1. (Sc, Mo) co-doped monoclinic ZrO₂ (P21/c) with 12.5% Sc and 6.25% Mo on the cation sites, zero pressure, one Zr₂₆Sc₄Mo₂O₆₄ SQS: r²SCAN+rVV10 effective coordination number of scandium 6.5, mean bond length around Sc 2.149 angstrom, effective coordination number of zirconium 6.7, mean bond length around Zr 2.137 angstrom, effective coordination number of molybdenum 5.9, mean bond length around Mo 1.952 angstrom